Al2Cu3Y (Cmmm) | DFT (PBEsol) | lowest optical phonon at the zone centre (negative if imaginary) 97.95 cm⁻¹ | electron-phonon coupling constant λ 0.298 | electrons' mean free path at 300 K 10.62 nm
IrTi2Mg (Fm-3m) | DFT (PBEsol) | lowest optical phonon at the zone centre (negative if imaginary) 118.5 cm⁻¹ | electron-phonon coupling constant λ 0.601 | electrons' mean free path at 300 K 1.730 nm
GeSi2 (Imm2) | DFT (PBEsol) | lowest optical phonon at the zone centre (negative if imaginary) 99.64 cm⁻¹ | mean lattice thermal conductivity at 300 K 66.86 W/(m K) | mean lattice thermal conductivity at 300 K with a single isotope of each element 74.51 W/(m K)
Ba2IrZnN (P4/mmm), -1% uniaxial strain along [110] | rev-vdW-DF2 | lowest optical phonon at the zone centre (negative if imaginary) 18.47 cm⁻¹
NaIBr2 (R-3m) | DFT (LDA) | lowest optical phonon at the zone centre (negative if imaginary) 61.71 cm⁻¹
Ag3Zr2 (P4/nmm), (100) biaxial strain, ε = +2% | DFT (r2SCAN) | lowest optical phonon at the zone centre (negative if imaginary) 52.11 cm⁻¹
Ag2CoSiO4 (I-42m) | SevenNet-0 (machine-learned potential) | lowest optical phonon at the zone centre (negative if imaginary) 37.63 cm⁻¹
NaKAsH (P3m1), keeping the KNaPH lattice | MACE-MPA-0 (machine-learned potential) | lowest optical phonon at the zone centre (negative if imaginary) 70.41 cm⁻¹
In2CuAgNi2 (P3m1), (11-20) biaxial strain, ε = -3% | SevenNet-l3i5 (machine-learned potential) | lowest optical phonon at the zone centre (negative if imaginary) 54.03 cm⁻¹
ordered Mg0.25Cd0.5Hg0.25S (I-42m) | PET-OMat-S (machine-learned potential) | lowest optical phonon at the zone centre (negative if imaginary) 42.89 cm⁻¹
CaGeTe2 (P4/mmm) | DFT (PBEsol) | lowest optical phonon at the zone centre (negative if imaginary) -99.94 cm⁻¹
ordered CdS0.2Te0.8 (I-4), shear strain of +1.12% between the [001] and [110] directions | PET-OMat-S (machine-learned potential) | lowest optical phonon at the zone centre (negative if imaginary) 40.55 cm⁻¹
fluorite-type LuH2 (Fm-3m), +3% shear strain between [001] and [110] | DFT (PBEsol) | lowest optical phonon at the zone centre (negative if imaginary) 969.9 cm⁻¹ | electron-phonon coupling constant λ 0.265 | electrons' mean free path at 300 K 11.93 nm
SO2 (P21), pressure: 1.5 GPa | rVV10 | lowest optical phonon at the zone centre (negative if imaginary) 74.21 cm⁻¹
Ga3Ca2Si (Cm) | DFT (PBEsol) | lowest optical phonon at the zone centre (negative if imaginary) 90.38 cm⁻¹ | electron-phonon coupling constant λ 0.584 | electrons' mean free path at 300 K 4.699 nm
ordered NaMg0.5Hg0.5F3 (R3), uniaxially strained by +1% along [1-100] | DFT (r2SCAN) | lowest optical phonon at the zone centre (negative if imaginary) 104.1 cm⁻¹ | mean electronic relative permittivity 2.213 | long-wavelength refractive index (mean over directions) 1.488